Computed values

[r2SCAN] Tb3Co2Ge3 (Cmcm): occupation n_4p per Ge atom = 3.1, DOS-weighted average of E − E_F over occupied Ge 4p states = -2.73 eV
[r2SCAN+rVV10] SnBiAsS (Pmm2): occupation n_4s per As atom = 1.7, DOS-weighted average of E − E_F over occupied As 4s states = -11.09 eV, occupation n_4p per As atom = 3.6, DOS-weighted average of E − E_F over occupied As 4p states = -3.40 eV, occupation n_3p per S atom = 4.6, DOS-weighted average of E − E_F over occupied S 3p states = -3.98 eV
[r2SCAN+rVV10] Cs5HgBi2 (C2/c, monoclinic): occupation n_6p per Bi atom = 4.6, occupied Bi 6p band center relative to the valence band maximum = -1.32 eV
[r2SCAN+rVV10] K2CeI4Cl2 (C2/m, monoclinic): occupation n_3p per K atom = 6.0, occupied K 3p band center relative to the valence band maximum = -13.08 eV, occupation n_5d per Ce atom = 2.1, occupation n_4f per Ce atom = 1.0, occupied Ce 4f band center relative to the valence band maximum = -1.02 eV, occupation n_5p per I atom = 5.3
[r2SCAN] SmOsSi3 (I4mm): occupation n_5d per Sm atom = 2.3, DOS-weighted average of E − E_F over occupied Sm 5d states = -3.03 eV, occupation n_5d per Os atom = 7.3, DOS-weighted average of E − E_F over occupied Os 5d states = -3.05 eV, occupation n_3p per Si atom = 2.7, DOS-weighted average of E − E_F over occupied Si 3p states = -3.92 eV
[r2SCAN] MgZr2Au (P4mm): occupation n_4d per Zr atom = 3.1, DOS-weighted average of E − E_F over occupied Zr 4d states = -1.56 eV, occupation n_5d per Au atom = 9.7, DOS-weighted average of E − E_F over occupied Au 5d states = -5.25 eV
[r2SCAN+rVV10] TlP15 (P-1): occupation n_6s per Tl atom = 1.9, occupied Tl 6s band center relative to the valence band maximum = -4.41 eV, occupation n_6p per Tl atom = 1.1, occupied Tl 6p band center relative to the valence band maximum = -3.74 eV, occupation n_3p per P atom = 3.3, occupied P 3p band center relative to the valence band maximum = -3.96 eV
[r2SCAN] Fr3Mg2F7 (I4/mmm): occupation n_2p per F atom = 5.8, occupied F 2p band center relative to the valence band maximum = -1.22 eV
[r2SCAN] ZrFe2SiP (I4mm, tetragonal): occupation n_4d per Zr atom = 3.1, DOS-weighted average of E − E_F over occupied Zr 4d states = -2.96 eV, occupation n_3d per Fe atom = 7.1, DOS-weighted average of E − E_F over occupied Fe 3d states = -2.00 eV, occupation n_3p per Si atom = 3.0, DOS-weighted average of E − E_F over occupied Si 3p states = -4.23 eV
[r2SCAN] thallium hexafluoroarsenate (TlAsF6) (R-3, rhombohedral): occupation n_4p per As atom = 0.9, occupied As 4p band center relative to the valence band maximum = -5.65 eV, occupation n_2p per F atom = 5.5, occupied F 2p band center relative to the valence band maximum = -2.83 eV
[r2SCAN+rVV10] C5H8AgBrN2 (C2/c, monoclinic): occupation n_4d per Ag atom = 9.9, occupied Ag 4d band center relative to the valence band maximum = -2.09 eV, occupation n_2p per C atom = 2.9, occupied C 2p band center relative to the valence band maximum = -5.31 eV, occupation n_2p per N atom = 3.5, occupied N 2p band center relative to the valence band maximum = -5.17 eV
[r2SCAN] YSbO4 (C2/c, monoclinic): occupation n_2p per O atom = 5.0, occupied O 2p band center relative to the valence band maximum = -2.19 eV